Simulation summary

NbMo$_3$S$_8$ (Pmm2), applied [100]–[001] shear of +3% by GFN1-xTB (tight binding) (remark: doubtful: it relaxed to a cell whose proportions differ from the given one's by over 8%) -> density of electronic states g(E) within roughly 0.4 eV on either side of the Fermi level 0.313 states/eV per atom, energy relative to the unstrained structure 2.466 meV atom⁻¹, τ 1.524 GPa
pyrite-type cadmium peroxide by PBEsol -> formation energy per atom -0.60 eV per atom
MnFe$_2$Pd$_3$ (P4/mmm) by PBEsol -> density of electronic states g(E) within roughly 0.2 eV on either side of the Fermi level 0.732 states/eV per atom, spin polarisation near the Fermi level -59.66 %, max. atomic spin moment m$_s$ 3.797 μB
WSTe (Pm), uniaxial strain ε = -2% along [010] by r2SCAN -> density of electronic states g(E) within roughly 0.4 eV on either side of the Fermi level 0.252 states/eV per atom
Ti12In2GaSn (P-6m2) by r2SCAN -> density of electronic states g(E) within roughly 0.4 eV on either side of the Fermi level 1.014 states/eV per atom
Ge2PBr, sheet, +2% biaxial strain in its plane by LDA -> lowest zone-center optical phonon frequency (negative if imaginary) 36.23 cm-1
InAlSb2 (Cm), -1% uniaxial strain along [010] by MACE-MPA-0 (machine-learned potential) -> energy relative to the unstrained structure 0.312 meV atom⁻¹, uniaxial stress (tension positive) -0.379 GPa
2H-gallium(II) sulfide, uniaxial strain ε = -1.5% along [1$\bar{1}$00] by PBE+D3(BJ) -> energy relative to the unstrained structure 1.708 meV atom⁻¹, uniaxial stress (tension positive) -1.550 GPa
Mg$_2$AuAg (Fm$\bar{3}$m) by LDA -> density of electronic states g(E) within roughly 0.2 eV on either side of the Fermi level 0.259 states/eV per atom, ⟨v$_F$⟩ 12.92 10⁵ m/s
LiCdF$_3$ (Pm$\bar{3}$m) by PBE -> effective mass of electrons 0.51 m0
GaAlP2 (P3m1) by r2SCAN -> formation energy per atom -0.62 eV per atom
Pb2SnNbO6 (P4/mmm), at 9 GPa by PBE -> electronic density of states at the Fermi level N(E$_F$) 0.419 states/eV per atom
TiSiC$_2$ (R3m), keeping the HfSiC$_2$ lattice by PBEsol -> static ε$_r$ 21.4
SiO2 (Fd-3m), +1.2% uniaxial strain along [001] by PBE+D3(BJ) (remark: doubtful) -> directional harmonic mean hole mass ⟨1/m$_h$*⟩⁻¹ 1.326 m0
LaCuS$_2$ (P2$_1$/c) by PBE -> effective mass of electrons 0.50 m0
Al2NP (P3m1), +1.2% uniaxial strain along [1-100] by PBE -> unit-cell parameter a 3.516 Å, unit-cell edge length c 5.779 Å, mass density 2.677 g/cc, mean nearest-neighbor separation 2.037 Å, shortest P–neighbor distance in the first coordination shell 2.262 Å, largest P–ligand distance in the first coordination shell 2.373 Å